According to MS-PBEl, CdGeAs2 (Fdd2) has a V/N of 25.7 Å3/atom.

At the r²SCAN+SOC level, the neutral V(Au) defect in La2AuZnSi2 (P-6m2) (24-atom cell, from the pure elements) shows an energy of formation of 2.27 eV.

According to PBEsol, RbCl2F (P4/mmm) has a V/N of 26.5 Å3/atom.

According to r2SCAN, the neutral V(O) defect (2-fold site) in CsFeS2O8 (P-3) (36-atom cell) (remark: not the ground state) has a net magnetic moment of the simulation cell (spin only) of 15 μB and a max. atomic spin moment ms of 4.070 μB.